{"formula": "MgO(100) (initially clean) + 2.8 HCl(ads) per nm²", "case": "1.41 nm^2 surface supercell", "xc": "RPBE//r2SCAN+rVV10", "remark": "a rebuilt layer, which a real surface needn't reach", "change in vacuum level on surface modification, aligned to the potential in the slab interior [eV]": 1.62}
{"formula": "AlN(10-10), with one F on each top Al and one H on each top N, after replacing 4.3 N per nm² by 3 F each", "case": "0.93 nm^2 surface supercell", "xc": "HSE06//r2SCAN+rVV10", "remark": "a rebuilt layer, which a real surface needn't reach", "change in vacuum level on surface modification, aligned to the potential in the slab interior [eV]": -2.14}
{"formula": "Si0.5Ge0.5(100)-(2×1) with one H per dimer atom, after substituting Br for 4.9 H per nm²", "case": "1.23 nm^2 surface supercell", "xc": "r2SCAN+rVV10", "remark": "one random arrangement of the alloy; this method missed its lab check on level shifts", "change in vacuum level on surface modification, aligned to the potential in the slab interior [eV]": 0.87}
{"formula": "Si(100)-(2×1), with one H on each dimer atom, after adsorbing 0.8 HF per nm²", "case": "1.18 nm² cell", "xc": "r2SCAN+rVV10", "remark": "a rebuilt layer, which a real surface needn't reach; this method missed its lab check on level shifts", "change in vacuum level on surface modification, aligned to the potential in the slab interior [eV]": 0.16}
{"formula": "initially bare (111)-oriented bixbyite In2O3 after a surface uptake of 13.5 × 10¹⁴ H atoms/cm²", "case": "1.78 nm^2 surface supercell", "xc": "RPBE//r2SCAN+rVV10", "remark": "a rebuilt layer, which a real surface needn't reach; electrons probably enter the slab's conduction band, so it's sensitive to the cell and method", "change in vacuum level on surface modification, aligned to the potential in the slab interior [eV]": -0.54}
{"formula": "initially bare β-Si3N4(10-10), after adsorbing 6.8 HF per nm²", "case": "1.32 nm² cell", "xc": "RPBE//r2SCAN+rVV10", "remark": "a rebuilt layer, which a real surface needn't reach", "change in vacuum level on surface modification, aligned to the potential in the slab interior [eV]": -0.56}
{"formula": "hydroxylated monoclinic HfO2(001), with 7.6 bridging OH per nm², after adsorbing 1.9 HF per nm²", "case": "1.05 nm² cell", "xc": "HSE06//r2SCAN+rVV10", "change in vacuum level on surface modification, aligned to the potential in the slab interior [eV]": -0.19}
{"formula": "initially bare anatase TiO2(101) surface at an adsorbed HCl coverage of 3.4 nm⁻²", "case": "1.16 nm^2 surface supercell", "xc": "rev-vdW-DF2//r2SCAN+rVV10", "change in vacuum level on surface modification, aligned to the potential in the slab interior [eV]": 0.58}
{"formula": "initially clean monoclinic ZrO2(-111) with 6.8 HF per nm² adsorbed", "case": "1.33 nm^2 surface supercell", "xc": "RPBE//r2SCAN+rVV10", "remark": "a rebuilt layer, which a real surface needn't reach", "change in vacuum level on surface modification, aligned to the potential in the slab interior [eV]": 0.58}
{"formula": "originally adsorbate-free amorphous Al2O3 following oxygen-to-fluorine exchange (0.9 O removed per nm², 2 F added per O removed)", "case": "1.11 nm^2 surface supercell", "xc": "rev-vdW-DF2//r2SCAN+rVV10", "remark": "a rebuilt layer, which a real surface needn't reach; one patch of a glass that a learned potential made; the slab may be too thin", "change in vacuum level on surface modification, aligned to the potential in the slab interior [eV]": -0.07}
{"formula": "wurtzite ZnO(0001) hydroxylated with 5.6 bridging OH per nm², after substitution of 1.8 OH per nm² by Cl", "case": "1.08 nm^2 surface supercell", "xc": "rev-vdW-DF2//r2SCAN+rVV10", "remark": "a rebuilt layer, which a real surface needn't reach; the polar slab has an unscreened field", "change in vacuum level on surface modification, aligned to the potential in the slab interior [eV]": 1.30}
{"formula": "hydroxylated rutile SnO2(110), with 4.7 terminal OH and 4.7 bridging OH per nm², after replacing 9.3 OH per nm² by Cl", "case": "1.29 nm^2 surface supercell", "xc": "HSE06//r2SCAN+rVV10", "remark": "sensitive to the slab's thickness", "change in vacuum level on surface modification, aligned to the potential in the slab interior [eV]": 1.22}
{"formula": "α-quartz SiO2(0001) with an initial geminal silanol density of 9.7 OH nm⁻², following HCl adsorption at 1.4 nm⁻²", "case": "1.44 nm^2 surface supercell", "xc": "r2SCAN+rVV10", "change in vacuum level on surface modification, aligned to the potential in the slab interior [eV]": 0.26}
{"formula": "reconstruction of the clean β-phase Ga2O3 (010) face, after HCl adsorption (0.7 molecules nm⁻²)", "case": "1.37 nm^2 surface supercell", "xc": "RPBE//r2SCAN+rVV10", "remark": "a rebuilt layer, which a real surface needn't reach", "change in vacuum level on surface modification, aligned to the potential in the slab interior [eV]": -0.20}
{"formula": "initially clean diamond(100)-(2×1) with symmetric dimers after adsorption of 2.0 H atoms per nm²", "case": "1.01 nm^2 surface supercell", "xc": "rev-vdW-DF2//r2SCAN+rVV10", "remark": "r2SCAN+rVV10 missed its lab check on level shifts; r2SCAN+rVV10's magnetism here may be an artefact", "change in vacuum level on surface modification, aligned to the potential in the slab interior [eV]": -0.39}
{"formula": "originally adsorbate-free amorphous InGaZnO4 following oxygen-to-chlorine exchange (6.0 O removed per nm², 2 Cl added per O removed)", "case": "1.16 nm^2 surface supercell", "xc": "r2SCAN+rVV10", "remark": "a rebuilt layer, which a real surface needn't reach; one patch of a glass that a learned potential made", "change in vacuum level on surface modification, aligned to the potential in the slab interior [eV]": 1.00}
{"formula": "GaN(10-10) (initially clean) + 3.0 HF(ads) per nm²", "case": "0.99 nm^2 surface supercell", "xc": "RPBE//r2SCAN+rVV10", "change in vacuum level on surface modification, aligned to the potential in the slab interior [eV]": 1.16}
{"formula": "HBr-covered Ge(100), 3.1 molecules/nm² adsorbed on the clean p(2×2) buckled-dimer reconstruction", "case": "1.28 nm^2 surface supercell", "xc": "RPBE//r2SCAN+rVV10", "remark": "r2SCAN+rVV10 missed its lab check on level shifts", "change in vacuum level on surface modification, aligned to the potential in the slab interior [eV]": 0.80}